Simulation summary

crystal & symmetry & theory & result \\
\hline
rhombohedral Eu$_{2}$AsI & R$\bar{3}$m & r²SCAN+rVV10 & formation energy per atom -1.7 eV/atom \\
LaNi10Sr & Pmmm, #47 & r2SCAN & distance between nearest nickel atoms 2.41 angstrom; d$_{NN}$(La–Ni) 2.85 angstrom; d$_{NN}$(Sr–Ni) 2.90 angstrom \\
Mg4SnGe & R-3m & r²SCAN shifted to the HSE06 gap & RI (long-wavelength limit) 3.82; high-frequency dielectric constant 14.6; real part of the complex refractive index at 589 nm 5.17; Δn (long-wavelength limit) 0.023; 589 nm birefringence 0.318; threshold energy for direct absorption of 1 per micrometer 1.27 eV \\
Sr3Al2Sn2 & Immm & r2SCAN & imaginary part of the interband dielectric function at 3 eV 12; imaginary part of the interband dielectric function at 5 eV 5.0 \\
tetragonal Ce$_{5}$Tl$_{3}$ & I4/mcm & r2SCAN & 5d orbital population per Ce atom (occupied states) 2.0; occupied Ce 5d band center relative to the Fermi level -1.29 eV; 4f orbital population per Ce atom (occupied states) 1.2; occupied Ce 4f band center relative to the Fermi level -0.42 eV; 6s orbital population per Tl atom (occupied states) 1.3; occupied Tl 6s band center relative to the Fermi level -6.50 eV \\
Cs3(B12Cl12)I & R-3m & r2SCAN & average volume per atom 24 Å³/atom \\
monoclinic Li$_{2}$CuO$_{2}$F & C2/m & r2SCAN & E$_{hull}$ 33 meV per atom; crystal binding energy relative to isolated atoms 4.15 eV/atom; crystal density 3.96 g/cc \\
C9H7ClN2 & P-1 & r²SCAN+rVV10 & mean Bader atomic volume of carbon 9.5 Å3; mean Bader atomic volume of hydrogen 6.3 Å3; mean Bader atomic volume of nitrogen 15.4 Å3; mean Bader atomic volume of chlorine 28.8 Å3 \\